Simulation summary

Within rev-vdW-DF2, SiH3Cl adsorbed on Si-terminated tetragonal MoSi2(112) precovered with 6.5 Br per nm² (1.24 nm² cell) (remark: the surface itself rearranges; the layer has a lower arrangement that the search missed) is found to have a net Bader charge of the adsorbate of -0.02 e, a change in work function due to adsorption of 0.12 eV and a highest harmonic wavenumber of the adsorbate of 2208 cm^-1.